Calculated properties

CsSr4YAs4 (cesium strontium yttrium arsenide) (P2_1/m, no. 11)
functional: r2SCAN meta-GGA
net magnetic moment: 0.00 μB/atom

PdGaS3 (palladium gallium sulfide) (Imm2, no. 44)
functional: r²SCAN+rVV10
calculated band gap: 0.61 eV